Calculations on missing O atom near the interface of amorphous ZrO$_{2}$ with amorphous Al$_{2}$O$_{3}$ (d = 5.7 Å from interface 1 into a-ZrO$_{2}$, local coordination 3 × Zr) with r2SCAN (remark: one site in one model; shallow levels aren't counted; a lower structure may be missing) yield a stable charge state at the VBM of amorphous ZrO$_{2}$ of 2 e and a stable charge state at the CBM of amorphous ZrO$_{2}$ of 0.00 e.